Computed values

crystal  case  theory  remark  maximum zone-center phonon frequency (no LO-TO splitting) [cm⁻¹]
stannite CuZn2InS4  +1.6% uniaxial strain along [110]  PBEsol  without LO-TO splitting  331